Simulation summary

| Compound | Method | Remark | E_ads (free-atom reference) after it has entered or rearranged the surface [eV] |
|---|---|---|---|
| Pt/Cu(110) (single adatom, 3% biaxial tensile strain) | r²SCAN+rVV10 | this method missed its lab check on metal adatoms; one such structure, met by chance | -6.220 |
| single W adatom on Al(111) with 0.25 ML Pd substituted into the top layer | r²SCAN+rVV10 | this method missed its lab check on metal adatoms; functionals disagree on its spin; the added element's arrangement is assumed; one such structure, met by chance | -6.946 |
| isolated Pt adatom at the A-type step (square microfacet) of Mg(0001) | r²SCAN+rVV10 | this method missed its lab check on metal adatoms; one such structure, met by chance | -7.615 |